Calculated properties

When the point defect Oᵢ in monoclinic HfO₂ (space group P2₁/c) (C1-symmetric defect at the 3-fold O site, q = 0) is calculated with r²SCAN, the bond length r(O–O) in the defect center is 1.483 Å and the net integrated spin magnetization is 0 Bohr magnetons.
When Hf on In's site next to interstitial O in InGaZnO4 (space group P2/m) (with its cations ordered, in its lowest form at each charge) is calculated with HSE06 (remark: not checked against measurements), the charge-state +2 relaxation volume, Fermi level pinned to the valence band edge is 15.9 Å3 and the trace of the relaxation volume tensor for q = +2, E_F at the CBM is 23.3 Å3.